PBEsol predicts that a (111) superlattice of perovskite SrTiO3 and BaTiO3 (1 and 3 cation planes in turn, stress-free, space group R3m, pseudocubic axes a ≤ b ≤ c) (remark: not checked against measurements; omits the quantum motion that keeps real SrTiO3 non-polar) has a mean polar off-centring of titanium along the a axis of 0.089 Å, a mean Ti polar displacement ⟨ub⟩ of 0.089 Å and a site-averaged Ti polar displacement δc of 0.090 Å.